DFT results

Calculations on the (100) facet of Al5BaNiPt (Imm2) (8.2 Å film) with HSE06 yield a density of electronic states g(E) within roughly 0.2 eV on either side of the Fermi level of 0.472 states/eV per atom.

With LDA, we obtain for CHf3N5Sc2Y (Cm) a density of electronic states g(E) within roughly 0.4 eV on either side of the Fermi level of 0.187 states/eV per atom.

Calculations on S_Se (site 2 of 2) in 4Hb-tantalum diselenide (P63/mmc) (1 in 32) with r2SCAN+D3(BJ) (remark: doubtful: the cells may differ in a second way, such as a distortion that only some of them made, so their differences needn't come from the stated change) yield an avg. dopant–NN distance (3 neighbors) of 2.441 Å.

With PBEsol, we obtain for B_i^0 in NiPt7 (Fm-3m) (32-atom cell) a density of electronic states g(E) within roughly 0.4 eV on either side of the Fermi level of 1.350 states/eV per atom, a spin polarization near E_F of -19.73 % and a highest spin magnetic moment among all atomic sites of 0.873 μ_B.

Calculations on CoPt2Zr (I4/mmm) with r2SCAN yield a cell length a of 3.949 Å and a lattice constant c of 7.977 Å.

With PET-OMat-S (machine-learned potential), we obtain for the (11-20) surface of HfZrN2 (P63/mmc) (4.8 Å film) a specific surface energy of 2.11 J m-2.

Calculations on the (100) surface of InGa4As4Sb (Imm2) (8.3 Å film) with HSE12 yield a computed direct band gap of 1.630 eV.

Calculations on Co3Ni2Pt (P3m1) with HSEsol yield a magnetic moment of 1.30 μB/atom.

Calculations on AsGaSn2 (I-42d) with r2SCAN yield an enthalpy of formation of -0.08 eV atom⁻¹.

With PET-MAD-S 1.6 (machine-learned potential), we obtain for Ag4As2Ba (P42/mnm) an enthalpy of formation of -0.41 eV atom⁻¹.

Calculations on Ba_i^0 in ordered Ba0.5Ca0.5Pd5 (Pmmm) (24-atom cell, from the pure elements) with BLYP (remark: doubtful: it includes the strain energy of another functional's geometry) yield an energy of formation of 3.26 eV.

With HSE06, we obtain for a neutral H interstitial in HfSn3O8 (Immm) (24-atom cell, from the pure elements) (remark: doubtful: it includes the strain energy of another functional's geometry) an energy of formation of 1.69 eV.

Calculations on Ti6GaC (R-3) with HISS yield a computed electronic band gap of 0.00 eV.

As measured, CdTe (cubic, F-43m) has an electron affinity of 4.28 eV. With r2SCAN, we obtain for the (001) facet of cadmium telluride (CdTe) (Pnma) (11.5 Å film) an E_vac − E_CBM of 3.96 eV.

With rMS-RPBEl, we obtain for P_C in H6CdI2C2N2O2 (P-1) (1 in 4) a total spin moment m_s of the cell of 1 μ_B and a highest spin magnetic moment among all atomic sites of 0.236 μ_B.

Calculations on the (10-10) facet of Ag2AuIn (P-3m1) (13.1 Å film) with HSE06 yield a WF of 4.20 eV.